DFT results

AgP2BiS6, 2D sheet by GGA-PBE (remark: doubtful) => CBM depth below vacuum 4.2 eV
Ga3Te2Se, neutral missing Ga atom (site 6 of 6) in a sheet, simulation box of 36 atoms by GGA-PBEsol (remark: doubtful) => CBM depth below vacuum 5.1 eV
(11-20)-oriented Zn2CdMgS4 surface (P3m1), t_film = 9.8 Å by GGA-PBEsol => CBM depth below vacuum 3.7 eV
(11-20)-oriented B3AlN4 surface (P3m1), t_film = 4.0 Å by HSE06@PBE => CBM depth below vacuum 3.1 eV